First-principles data

Calculations on TiMo3S6Te2 (P3m1) (+0.8% biaxial strain in the (0001) plane) with rev-vdW-DF2 yield an average DOS within approximately ±0.4 eV of the Fermi level of 0.247 states/eV per atom, a strain energy per atom of 1.527 meV/atom and a mean in-plane stress (negative in compression) of 1.670 GPa.
Calculations on TaS2 (Fmm2) with LDA yield an average DOS within approximately ±0.2 eV of the Fermi level of 0.783 states/eV per atom and a mean magnitude of the group velocity on the Fermi surface of 2.615 10⁵ m/s.
With r2SCAN+rVV10, we obtain for CdHgS2 (P2_1/m) a V/N of 24.4 Å³ per atom.
With r2SCAN, we obtain for MnRh4Au (P-1) a magnetic moment of 0.02 μB/atom.
Calculations on MgAg2SiTe4 (I-42m) (-1% uniaxial strain along [110]) with PET-OMAD-S (machine-learned potential) yield a V/N of 30.5 Å³ per atom.
With HSE06, we obtain for Sr2La2ZnW2O12 (R-3) a ΔEf of -2.81 eV per atom.
With HSEsol, we obtain for RuCo2IrRh2Al6 (Pmm2) (Pmm2 atomic arrangement with 17% mixed pairs) a calculated band gap of 0.00 eV.
With PBEsol, we obtain for Ba2Pt4GeSb3 (P-4m2) (+2.4% biaxial (110) strain at constant perpendicular cell length) (remark: doubtful) an average DOS within approximately ±0.2 eV of the Fermi level of 0.595 states/eV per atom.
Calculations on MgScPt2Ga2 (P-3m1) with r2SCAN yield a ΔEf of -0.94 eV per atom.
With r2SCAN, we obtain for BaRh2Bi2 (I4/mmm) a ΔEf of -0.47 eV per atom.
Calculations on LiGe2P3 (Imm2) with HSE06 yield a transverse elastic wave velocity in the polycrystal of 3.271 km s⁻¹ and a Debye characteristic temperature from elastic data of 396.6 K.
With PBEsol, we obtain for MnFeCo6 (Pmmm) (remark: doubtful) an average DOS within approximately ±0.4 eV of the Fermi level of 1.432 states/eV per atom, a spin polarization near EF of -22.87 %, a largest atomic spin magnetic moment of 1.934 μ_B and an energy relative to the ordered Cmmm structure of -0.355 meV/atom.
With r2SCAN, we obtain for Zr4N (Pm-3m) a bulk modulus B of 137 GPa.
Calculations on VMoIr10 (Imm2) with PBEsol yield a ΔEf of -0.24 eV per atom.
With r2SCAN, we obtain for GaAl5P4As2 (Cm) a V/N of 21.2 Å³ per atom.
Calculations on InGa3Al4N8 (R3m) with PBEsol yield a V/N of 11.4 Å³ per atom.